Simulation summary

- aluminium nitride (AlN), defect pair of substitutional Ca on the Al site and a vacant Al site, M_tot = 2 μ_B at q = +2, M_tot = 1 μ_B at q = +1: hybrid DFT (HSE06) (remark: the same atoms are lower as another defect) (2+/1+) level relative to the valence band maximum 0.70 eV, (2+/1+) level's depth below the conduction band minimum 4.89 eV
- zinc-blende SiGe in F-43m, #216, defect pair of substitutional P on the Si site and a vacant Si site, ordered-alloy cell, N↑ − N↓ equivalent to 1 μB with defect charge 0 and 2 μB with defect charge -1: hybrid DFT (HSE06) (remark: the spin is unsure; the same atoms are lower as another defect) (0/1-) level relative to the valence band maximum 0.48 eV, (0/1-) level's depth below the conduction band minimum 0.61 eV
- monoclinic zirconium(IV) oxide in P21/c, #14, defect pair of substitutional N on the O site and substitutional N on the O site, most stable configuration of each charge state: hybrid DFT (HSE06) (remark: not checked against measurements) (4+/3+) level relative to the valence band maximum 1.55 eV, shift per unit pressure of the (+4/+3) defect level measured from the valence band edge, ET − EV -27 meV/GPa, pressure coefficient of the (+4/+3) transition level relative to the conduction band, as depth below the CBM 23 meV/GPa
- hafnium zirconate (HfZrO4) in Pc, #7, defect pair of substitutional C on the O site and substitutional Y on the Hf site, ordered alloy, ground-state structure in each charge state: hybrid DFT (HSE06) (remark: its two charges lie on unlike sites or axes; not checked against measurements) (1+/1-) level relative to the valence band maximum 3.29 eV, shift per unit pressure of the (+1/-1) defect level measured from the valence band edge, ET − EV -2 meV/GPa, pressure coefficient of the (+1/-1) transition level relative to the conduction band, as depth below the CBM 13 meV/GPa
- indium monoantimonide (InSb), substitutional Ca on the In site: DD-RSH-CAM (remark: an unsure finite-size correction; spin-orbit coupling matters here, and is left out; may be too deep; a less sure level; this method missed its lab check) (0/1-) level relative to the valence band maximum 0.17 eV, (0/1-) level's depth below the conduction band minimum 0.26 eV
- Al4Sb3As in P-43m, #215, H interstitial defect, atomically ordered alloy: hybrid DFT (HSE06) (remark: a lower state may be missing; spin-orbit coupling matters here, and is left out) (1+/1-) level relative to the valence band maximum 0.61 eV, (1+/1-) level's depth below the conduction band minimum 0.82 eV
- germanium (Ge), S on a lattice site, most stable configuration of each charge state: DD-r²SCAN (1+/0) level relative to the valence band maximum 0.44 eV, shift per unit pressure of the (+1/0) defect level measured from the valence band edge, ET − EV -16 meV/GPa, pressure coefficient of the (+1/0) transition level relative to the conduction band, as depth below the CBM 65 meV/GPa; vs observed: Ge (Fd-3m): defect level below the conduction band = 0.3 eV (for S, donor (+/0), substitutional)
- zinc monoxide (ZnO), substitutional P on the O site, M_tot = 1 μ_B at q = +2, M_tot = 0 μ_B at q = +1: DD-r²SCAN (remark: one charge is never the lowest (negative U)) (2+/1+) level relative to the valence band maximum 1.62 eV, (2+/1+) level's depth below the conduction band minimum 1.73 eV